Simulation summary

[r²SCAN+U] cubic MnNpF6 in Fm-3m: formation energy = -3.55 eV per atom
[r2SCAN meta-GGA] Ba3Sr2InAl5 in P-6m2: formation energy = -0.35 eV per atom
[r2SCAN meta-GGA] orthorhombic ordered Ba0.5Ca2.5Mg in Immm: formation energy = 0.02 eV per atom
[r2SCAN meta-GGA] tetragonal MgZrRh2 in P4/mmm: formation energy = -0.82 eV per atom
[r²SCAN+U+rVV10] monoclinic K2CdMnBr6 in P2_1/c: formation energy = -1.48 eV per atom
[r2SCAN meta-GGA] orthorhombic La4InC in Cmcm: formation energy = -0.33 eV per atom
[r2SCAN meta-GGA] tetragonal Cs2CaH2F2 in I4/mmm: formation energy = -1.99 eV per atom
[r2SCAN meta-GGA] monoclinic SrPd11Si in C2/m: formation energy = -0.34 eV per atom
[r²SCAN+rVV10] monoclinic Na3Sc2PuTe6 in C2/m: formation energy = -1.39 eV per atom
[r2SCAN meta-GGA] rhombohedral Ca3Zn8In in R3m: formation energy = -0.24 eV per atom
[r2SCAN meta-GGA] monoclinic BaPtO3 in C2/m: formation energy = -1.71 eV per atom
[r²SCAN+rVV10] monoclinic Ba3Au2Sb2 in C2/m: formation energy = -0.99 eV per atom
[r2SCAN meta-GGA] monoclinic Sr2ZnGaN in P2_1/m: formation energy = -0.52 eV per atom
[r2SCAN meta-GGA] monoclinic SrEu(CN2)Cl2 in Cm: formation energy = -1.79 eV per atom
[r2SCAN meta-GGA] monoclinic Co5Ni3Al18 in Cm: formation energy = -0.46 eV per atom
[r²SCAN+rVV10] orthorhombic CoTaTe4 in Pmn2_1: formation energy = -0.30 eV per atom